Computed values

HSE06 predicts that wurtzite GaN with Zn on 16.7% of the cation sites and Hf on 16.7% of the cation sites (stress-free, one quasi-random Ga32Zn8Hf8N48 cell) (remark: not checked against measurements) has an electromechanical coupling factor kt² of 6.9 %.

HSE06 on r2SCAN geometries predicts that an O atom (bonded to 2 Ga and 1 Zn at 1.82 to 2.04 Å) (the lower in coupling of 2 such) in a-InGaZnO (In:Ga:Zn = 1:3:6) (defect-free, quenched sample 1) (remark: such values missed their lab check; a learned potential made the glass) has a ¹⁷O QCC (C_Q) of 5.21 MHz.

r2SCAN gives a Ga atom (bonded to 4 O; 2.81 Å from the defect) at an O vacancy (charge +2; the missing O was bonded to 1 In and 2 Ga; nearest metals Ga at 2.3 Å, Ga at 2.3 Å, Ga at 2.6 Å, Ga at 2.8 Å and In at 3.1 Å) in amorphous In-Ga oxide (In:Ga = 1:1) (remark: such values missed their lab check; a learned potential made the glass; the sign means little, as η is near 1) a C_Q(⁷¹Ga) of -10.4 MHz and an asymmetry parameter η of the electric field gradient tensor of 0.96.

LDA gives TiO2 in the rutile structure with Al on 2 of the Ti sites and 1 O site left vacant in 16 formula units (lowest arrangement found, (001) film at -2% biaxial strain, space group Fmm2, the ideal rutile cell's axes a ≤ b) (remark: the same calculation in PBEsol on the r2SCAN+rVV10 structure missed its lab check; the rutile cell can't hold a distortion that may lower it) an ε_∞,aa of 6.42, a relative permittivity at optical frequencies for E ∥ b of 6.42 and a high-frequency dielectric constant along c of 7.70.

r2SCAN + defect scattering theory predicts that the Ca_{i} defect in Al4Ca (#139) (remark: not checked against measurements; less reliable, as a host atom has left its site) has an orientationally averaged specific residual resistivity (dilute limit) of 24.1 μΩ cm per at.%, a Δρ_0,a/c in the dilute limit of 14.7 μΩ cm per at.% and a Δρ_0,c per at.% in the dilute limit of 42.9 μΩ cm per at.%.

r2SCAN predicts that the Mo_{Cu} defect in copper dialuminide (#140) has a Bader charge on Mo of -3.09 e, a magnetic moment on the Mo atom of 0.0 μB, a relaxation volume of 9.8 Å3, a d_min(Mo-Cu) of 2.50 Å and a d_min(Mo-Al) of 2.59 Å.

r2SCAN predicts that substitutional Ni on the Ga site at a pure-screw threading dislocation (b = c) in gallium nitride (#186) (Burgers vector [0001], line along [0001], lowest core structure found, one defect per 10.4 Å of line) (remark: this method missed its lab check in Si) has an E_b to the dislocation (E_b > 0 attractive), E_F − E_VBM = 1.02 eV of 2.77 eV and an E_b to the dislocation (E_b > 0 attractive), E_F − E_VBM = 2.25 eV of 2.01 eV.

harmonic transition-state theory on r2SCAN+rVV10//rev-vdW-DF2 predicts that the reaction Ir(hfac)(CO)2* + O* → Ir(hfac)(CO)* + CO2* on Ir(111) (hfac: hexafluoroacetylacetonate) (remark: the same calculation in rev-vdW-DF2 missed its lab check on barriers) has a log10 of the forward reaction rate per site in s⁻¹ at unit coverages and 200 °C of -4.1, a log10 of the forward reaction rate per site in s⁻¹ at unit coverages and 300 °C of -1.1, a log10 of the forward reaction rate per site in s⁻¹ at unit coverages and 400 °C of 1.0 and a 300 °C reverse rate constant per site at unit coverages, log10(k/s⁻¹) of 3.3.

r2SCAN predicts that one N atom replacing one O atom in amorphous In-Ga oxide (In:Ga atomic ratio 1:5) (at an O site originally bonded to Ga at 1.82 Å, Ga at 1.85 Å, In at 2.13 Å) (remark: a learned potential made the glass; not checked against measurements, and a related check on crystals missed; one site in one model) has a trap level E_t − E_v (+1/-1) of 0.82 eV.

HSE06 on r2SCAN geometries predicts that GaAs (space group F-43m) doped with 6.9×10²⁰ cm⁻³ C occupying 3.12% of the As sublattice (periodic array of neutral dopants, at the undoped r2SCAN lattice, no spin-orbit coupling) (remark: this method missed its lab check) has a Burstein–Moss shift ΔE_BM (undoped host, rigid bands, same hole concentration) of 0.437 eV, an optical effective mass of the undoped host at the same hole concentration in the rigid-band approximation of 0.403 m0 and an unscreened plasma energy of the undoped host in the rigid-band approximation at the same hole concentration of 1.53 eV.

HSE06 on r2SCAN geometries predicts that a Ga atom (bonded to 5 O; 3.78 Å from the defect) at an O vacancy (charge 0; the missing O was bonded to 2 In and 1 Ga; nearest metals Ga at 1.6 Å, In at 1.8 Å, In at 1.9 Å, In at 3.1 Å and Ga at 3.3 Å) in amorphous In-Ga-Zn oxide (In:Ga:Zn = 4:2:3) (remark: such values missed their lab check; a learned potential made the glass) has a C_Q(⁷¹Ga) of -22.0 MHz.

r2SCAN+rVV10 gives an inhibitor layer of ethanol (bound by EtOH → C2H5O* + ½ H2) on clean (100)-oriented TiN surface (1.78 nm² cell, 0.6 molecules per nm²) an electronic work function (eWF) of 2.85 eV.